Calculated properties

At the PBE0 level, a mercury dopant on an indium site (Hg_In) in Fe₂CuInSe₄ in No. 121 (sublattice concentration 1/4) (remark: doubtful) shows a total spin magnetic moment of the cell of 0.000 μB and a largest atomic spin magnetic moment of 3.504 μB.
According to r2SCAN+D3(BJ), PtHfSe₃Te in No. 8 has a volume of 25.0 Å3/atom.
At the DFT (PBEsol) level, GaAuTi₄C₂ in No. 187 shows a ΔH_f of -0.77 eV per atom.
At the MACE-MPA-0 (machine-learned potential) level, a neutral bismuth-on-copper antisite defect (Bi_Cu) (6-fold site) in BiCu₇O₁₂ in No. 204 (40-atom cell, chemical potentials of the pure elements) shows an E_f of -0.93 eV.
According to DFT (r2SCAN), a (110) slab of Mo₂TaTi in No. 99 (thickness t = 4.4 Å) has an electron work function of 4.48 eV.
According to DFT (r2SCAN), NiCoWTi in No. 47 has a volume of 12.9 Å3/atom.
According to DFT (r2SCAN), a neutral cobalt-on-ruthenium antisite defect (Co_Ru) in CoRuLaB₂ in No. 119 (cell size N_atoms = 25) has an average nearest-neighbor outward relaxation at the defect site of -0.058 Å and a maximum host-atom displacement of 0.060 Å.
According to optPBE-vdW, NbRh4Al5 in P4/mmm has a D(E) averaged from about 0.4 eV below to about 0.4 eV above E_F of 0.359 states/eV per atom.